Calculated properties

LaSbTe (P4/nmm, No. 129) by r²SCAN+rVV10 => occupied Sb 5p band centre relative to E<sub>F</sub> -2.45 eV, per-atom electron population of the occupied Te(5s) states 1.7, occupied Te 5s band centre relative to E<sub>F</sub> -10.44 eV, per-atom electron population of the occupied Te(5p) states 4.5, occupied Te 5p band centre relative to E<sub>F</sub> -2.11 eV